DFT results

With GGA-PBEsol, we obtain for Sc3TiIn4 (I4/mmm) an elastic constant C13 of 61.01 GPa, an elastic constant C33 of 125.7 GPa, an elastic constant C44 of 68.58 GPa, a Poisson's ratio (Hill average) of 0.241, a longitudinal speed of sound in a polycrystal of 4.780 km/s and a transverse speed of sound in a polycrystal of 2.794 km/s.
With GGA-PBEsol, we obtain for CsLiTe (P4/nmm, #129) an elastic constant C13 of 11.70 GPa, an elastic constant C33 of 26.95 GPa, an elastic constant C44 of 6.66 GPa, a Poisson's ratio (Hill average) of 0.265, a longitudinal speed of sound in a polycrystal of 2.646 km/s and a transverse speed of sound in a polycrystal of 1.496 km/s.
With GGA-PBEsol, we obtain for Be3CdS3Se (R3m, #160) an elastic constant C13 of 42.64 GPa, an elastic constant C33 of 188.1 GPa, an elastic constant C44 of 32.11 GPa, a Poisson's ratio (Hill average) of 0.278, a longitudinal speed of sound in a polycrystal of 5.887 km/s and a transverse speed of sound in a polycrystal of 3.267 km/s.
With HSE06, we obtain for MgScSe2 (R-3m, #166) an elastic constant C13 of 47.81 GPa, an elastic constant C33 of 125.1 GPa, an elastic constant C44 of 53.64 GPa, a Poisson's ratio (Hill average) of 0.251, a longitudinal speed of sound in a polycrystal of 5.383 km/s and a transverse speed of sound in a polycrystal of 3.105 km/s.
Calculations on Ce2TeH4 (R-3m, #166) with GGA-PBEsol yield an elastic constant C13 of 29.29 GPa, an elastic constant C33 of 142.2 GPa, an elastic constant C44 of 31.98 GPa, a largest spin moment on one atom of 0.792 μB, a Poisson's ratio (Hill average) of 0.242 and a longitudinal speed of sound in a polycrystal of 4.416 km/s.
With SOGGA11, we obtain for B2NP (I-42d, #122) an elastic constant C13 of 136.6 GPa, an elastic constant C33 of 476.9 GPa, an elastic constant C44 of 260.5 GPa, a Poisson's ratio (Hill average) of 0.155, a Vickers hardness (empirical estimate) of 34.12 GPa and a longitudinal speed of sound in a polycrystal of 12.97 km/s.
Calculations on BaPdAu2 (R-3m, #166) with GGA-PBEsol yield an elastic constant C13 of 20.80 GPa, an elastic constant C33 of 92.70 GPa, an elastic constant C44 of 10.84 GPa, a Drude plasma energy (mean over directions) of 5.194 eV, a Drude plasma energy (in the basal plane) of 6.031 eV and a Drude plasma energy (along c) of 2.862 eV.
With GGA-PBEsol, we obtain for PbCoCu2O4 (P4/mmm, #123) an elastic constant C13 of 43.60 GPa, an elastic constant C33 of 63.12 GPa, an elastic constant C44 of 12.92 GPa, a largest spin moment on one atom of 1.310 μB, a Poisson's ratio (Hill average) of 0.359 and a longitudinal speed of sound in a polycrystal of 4.248 km/s.
Calculations on Al4PAs3 (R3m) with GGA-PBEsol yield an elastic constant C13 of 40.09 GPa, an elastic constant C33 of 146.9 GPa, an elastic constant C44 of 36.01 GPa, a Poisson's ratio (Hill average) of 0.271, a Vickers hardness (empirical estimate) of 6.181 GPa and a longitudinal speed of sound in a polycrystal of 6.201 km/s.
Calculations on KScTe2 (P-3m1) with GGA-PBEsol yield an elastic constant C13 of 18.73 GPa, an elastic constant C33 of 63.49 GPa, an elastic constant C44 of 19.87 GPa, a Poisson's ratio (Hill average) of 0.254, a longitudinal speed of sound in a polycrystal of 3.649 km/s and a transverse speed of sound in a polycrystal of 2.095 km/s.
With HSE06, we obtain for CsIrTe2 (P6_3/mmc, #194) an elastic constant C13 of 25.65 GPa, an elastic constant C33 of 59.48 GPa, an elastic constant C44 of 21.31 GPa, a Poisson's ratio (Hill average) of 0.265, a longitudinal speed of sound in a polycrystal of 3.287 km/s and a transverse speed of sound in a polycrystal of 1.859 km/s.
Calculations on Hg2SiTe4 (I-42m) with GGA-PBEsol yield an elastic constant C13 of 22.09 GPa, an elastic constant C33 of 33.11 GPa, an elastic constant C44 of 19.66 GPa, a Poisson's ratio (Hill average) of 0.289, a longitudinal speed of sound in a polycrystal of 2.516 km/s and a transverse speed of sound in a polycrystal of 1.371 km/s.
Calculations on CaCoPtO6 (P312, #149) with GGA-PBEsol yield an elastic constant C13 of 74.56 GPa, an elastic constant C33 of 108.8 GPa, an elastic constant C44 of 48.12 GPa, a Poisson's ratio (Hill average) of 0.311, a longitudinal speed of sound in a polycrystal of 5.418 km/s and a transverse speed of sound in a polycrystal of 2.840 km/s.
With HSE12s, we obtain for VGaRu2 (P4/mmm, #123) an elastic constant C13 of 177.6 GPa, an elastic constant C33 of 484.9 GPa, an elastic constant C44 of 151.7 GPa, a Poisson's ratio (Hill average) of 0.273, a longitudinal speed of sound in a polycrystal of 6.805 km/s and a transverse speed of sound in a polycrystal of 3.803 km/s.
Calculations on Mg3Zn3S4Se2 (P3m1, #156) with GGA-PBEsol yield an elastic constant C13 of 41.91 GPa, an elastic constant C33 of 104.8 GPa, an elastic constant C44 of 18.20 GPa, a Poisson's ratio (Hill average) of 0.342, a longitudinal speed of sound in a polycrystal of 5.126 km/s and a transverse speed of sound in a polycrystal of 2.514 km/s.
Calculations on VMo2S5Se (P3m1, #156) with rVV10 yield an elastic constant C13 of 16.48 GPa, an elastic constant C33 of 50.48 GPa, an elastic constant C44 of 14.11 GPa, a largest spin moment on one atom of 0.763 μB and a Poisson's ratio (Hill average) of 0.247.
With HSE06, we obtain for MoPtNi2 (I-4m2) an elastic constant C13 of 222.8 GPa, an elastic constant C33 of 396.4 GPa, an elastic constant C44 of 138.0 GPa, a Poisson's ratio (Hill average) of 0.332, a longitudinal speed of sound in a polycrystal of 5.565 km/s and a transverse speed of sound in a polycrystal of 2.794 km/s.
Calculations on LaHgPO (P4/nmm, #129) with HSE06 yield an elastic constant C13 of 43.72 GPa, an elastic constant C33 of 87.45 GPa, an elastic constant C44 of 18.68 GPa, a Poisson's ratio (Hill average) of 0.309, a longitudinal speed of sound in a polycrystal of 3.768 km/s and a transverse speed of sound in a polycrystal of 1.980 km/s.
Calculations on ordered MgAl0.5Ga1.5O4 (R-3m, #166) with GGA-PBEsol yield an elastic constant C13 of 98.10 GPa, an elastic constant C33 of 331.9 GPa, an elastic constant C44 of 72.27 GPa, a Poisson's ratio (Hill average) of 0.300, a longitudinal speed of sound in a polycrystal of 7.755 km/s and a transverse speed of sound in a polycrystal of 4.142 km/s.
Calculations on ordered In0.6Al0.4As0.6P0.4 (R3m, #160) with GGA-PBEsol yield an elastic constant C13 of 37.09 GPa, an elastic constant C33 of 127.3 GPa, an elastic constant C44 of 28.45 GPa, a Poisson's ratio (Hill average) of 0.287, a Vickers hardness (empirical estimate) of 4.951 GPa and a longitudinal speed of sound in a polycrystal of 4.898 km/s.
Calculations on CaYTeSe (R3m, #160) with GGA-PBEsol yield an elastic constant C13 of 44.42 GPa, an elastic constant C33 of 90.77 GPa, an elastic constant C44 of 50.81 GPa, a Drude plasma energy (mean over directions) of 3.913 eV, a Drude plasma energy (in the basal plane) of 4.240 eV and a Drude plasma energy (along c) of 3.161 eV.
Calculations on TiAgGa2 (P4/mmm, #123) with GGA-PBEsol yield an elastic constant C13 of 93.65 GPa, an elastic constant C33 of 176.8 GPa, an elastic constant C44 of 64.78 GPa, a Poisson's ratio (Hill average) of 0.298, a longitudinal speed of sound in a polycrystal of 4.986 km/s and a transverse speed of sound in a polycrystal of 2.672 km/s.
With rVV10, we obtain for HfSn3SSe7 (P3m1, #156) an elastic constant C13 of 16.64 GPa, an elastic constant C33 of 34.90 GPa, an elastic constant C44 of 8.89 GPa and a Poisson's ratio (Hill average) of 0.274.
Calculations on Mn2FeNi9 (P-3m1, #164) with GGA-PBEsol yield an elastic constant C13 of 108.9 GPa, an elastic constant C33 of 416.0 GPa, an elastic constant C44 of 95.77 GPa, a largest spin moment on one atom of 3.157 μB, a Poisson's ratio (Hill average) of 0.278 and a longitudinal speed of sound in a polycrystal of 6.308 km/s.
Calculations on ordered Hg0.375Zn0.625S0.875Se0.125 (P3m1, #156) with GGA-PBEsol yield an elastic constant C13 of 47.00 GPa, an elastic constant C33 of 129.4 GPa, an elastic constant C44 of 21.00 GPa, a Poisson's ratio (Hill average) of 0.340, a longitudinal speed of sound in a polycrystal of 4.123 km/s and a transverse speed of sound in a polycrystal of 2.029 km/s.
Calculations on CaLuS2 (P4/mmm, #123) with GGA-PBEsol yield an elastic constant C13 of 20.41 GPa, an elastic constant C33 of 224.3 GPa, an elastic constant C44 of 39.78 GPa, a Poisson's ratio (Hill average) of 0.234, a longitudinal speed of sound in a polycrystal of 5.298 km/s and a transverse speed of sound in a polycrystal of 3.121 km/s.
With vdW-DF2, we obtain for Ba2HFBr2 (P-4m2, #115) an elastic constant C13 of 26.92 GPa, an elastic constant C33 of 44.11 GPa, an elastic constant C44 of 17.69 GPa, a Poisson's ratio (Hill average) of 0.291, a longitudinal speed of sound in a polycrystal of 3.516 km/s and a transverse speed of sound in a polycrystal of 1.908 km/s.
With GGA-PBEsol, we obtain for B2Al3P2As3 (R3m) an elastic constant C13 of 48.81 GPa, an elastic constant C33 of 223.9 GPa, an elastic constant C44 of 43.28 GPa, a Poisson's ratio (Hill average) of 0.258, a Vickers hardness (empirical estimate) of 7.988 GPa and a longitudinal speed of sound in a polycrystal of 6.747 km/s.
Calculations on NaLiMgTe2 (P3m1, #156) with GGA-PBEsol yield an elastic constant C13 of 13.56 GPa, an elastic constant C33 of 34.63 GPa, an elastic constant C44 of 11.65 GPa, a Poisson's ratio (Hill average) of 0.277, a longitudinal speed of sound in a polycrystal of 3.364 km/s and a transverse speed of sound in a polycrystal of 1.868 km/s.
Calculations on BaMgAu2 (R-3m, #166) with AM05 yield an elastic constant C13 of 28.15 GPa, an elastic constant C33 of 64.76 GPa, an elastic constant C44 of 23.49 GPa, a Poisson's ratio (Hill average) of 0.275, a longitudinal speed of sound in a polycrystal of 3.111 km/s and a transverse speed of sound in a polycrystal of 1.734 km/s.
With SG4, we obtain for BaNiCu (P-6m2) an elastic constant C13 of 32.06 GPa, an elastic constant C33 of 74.11 GPa, an elastic constant C44 of 24.48 GPa, a Drude plasma energy (mean over directions) of 3.637 eV, a Drude plasma energy (in the basal plane) of 3.993 eV and a Drude plasma energy (along c) of 2.791 eV.
Calculations on KNaPH (P3m1, #156) with GGA-PBEsol yield an elastic constant C13 of 4.08 GPa, an elastic constant C33 of 29.31 GPa, an elastic constant C44 of 4.81 GPa, a Poisson's ratio (Hill average) of 0.281, a longitudinal speed of sound in a polycrystal of 4.225 km/s and a transverse speed of sound in a polycrystal of 2.331 km/s.